Calculated properties

elemental selenium in P3121, trigonal, neutral Li_{i} center, under -1% of biaxial strain in the (0001) plane, 27-atom cell; PBEsol; maximum host-atom displacement Δr_max: 0.244 Å
rock-salt zirconium(III) nitride in Fm-3m, cubic, neutral C_{i} center, 54-atom cell; PBE; maximum host-atom displacement Δr_max: 1.430 Å
Hf4SSe6Te in Pm, neutral Te interstitial, 24-atom cell; PBE+D3(BJ); maximum host-atom displacement Δr_max: 1.951 Å
Ga2AlSb3 in P3m1, neutral Al interstitial, 24-atom cell; PBE; maximum host-atom displacement Δr_max: 2.639 Å
gallium mononitride, neutral N_{i} center, 36-atom cell; PBE; maximum host-atom displacement Δr_max: 0.659 Å
defect chalcopyrite cadmium indium telluride in I-4, tetragonal, neutral Cd_{i} center, 35-atom cell; PBEsol; maximum host-atom displacement Δr_max: 0.390 Å
HgAl2Se4 in I41/amd, tetragonal, neutral Cu_{i} center, 28-atom cell; PBE; maximum host-atom displacement Δr_max: 0.239 Å
BaPbNb2O6 in Fm-3m, cubic, neutral H_{i} center, 30-atom cell; PBEsol; maximum host-atom displacement Δr_max: 0.561 Å
Be3ZnO3Se in Pm, monoclinic, neutral Zn_{i} center, 32-atom cell; PBEsol; maximum host-atom displacement Δr_max: 2.194 Å
Sc2BC2 in I4/mmm, tetragonal, neutral N_{i} center, under -0.75% of biaxial strain in the (001) plane, 25-atom cell; PBEsol; maximum host-atom displacement Δr_max: 0.787 Å
ZnAlInSe4 in I-4, neutral Cu interstitial, 35-atom cell; r²SCAN; maximum host-atom displacement Δr_max: 0.093 Å
rutile-type CaBr2 in P42/mnm, neutral Cu interstitial, 24-atom cell; r²SCAN; maximum host-atom displacement Δr_max: 0.263 Å
LiPdO6Cl in P312, trigonal, neutral H_{i} center, 27-atom cell; PBE; maximum host-atom displacement Δr_max: 0.487 Å
chalcopyrite copper aluminium disulphide, neutral Cu_{i} center, 32-atom cell; PBEsol; maximum host-atom displacement Δr_max: 0.285 Å
ordered Hf0.5Zr0.5GeO4 in I-4, tetragonal, neutral v_{O} center (site 2 of 2), 24-atom cell; PBEsol; maximum host-atom displacement Δr_max: 0.346 Å
ordered PbSe0.6Te0.4 in C2/m, monoclinic, neutral Cu_{i} center, 30-atom cell; PBEsol; maximum host-atom displacement Δr_max: 0.225 Å
ordered Sn0.5Ge0.25Si0.25 in P3m1, trigonal, neutral O_{i} center, 32-atom cell; r²SCAN; maximum host-atom displacement Δr_max: 0.559 Å
InC in Fm-3m, neutral B interstitial, 32-atom cell; r²SCAN; maximum host-atom displacement Δr_max: 0.673 Å
LaYO3 in P2/m, neutral Y interstitial, 30-atom cell; r²SCAN; maximum host-atom displacement Δr_max: 0.394 Å
InAlO3 in R32, rhombohedral, neutral H_{i} center, 40-atom cell; LDA; maximum host-atom displacement Δr_max: 0.229 Å
L10 TiGa, neutral O_{i} center, 32-atom cell; PBEsol; maximum host-atom displacement Δr_max: 0.230 Å
Ga4As3P in P-43m, neutral Cu interstitial, 32-atom cell; PBE; maximum host-atom displacement Δr_max: 0.065 Å
IrNi3Si4 in Pm, neutral Si-on-Ir antisite, 32-atom cell; PBE; maximum host-atom displacement Δr_max: 0.108 Å
ordered Ga0.5Al0.5N in Cm, monoclinic, neutral Cu_{i} center, 36-atom cell; PBE; maximum host-atom displacement Δr_max: 0.170 Å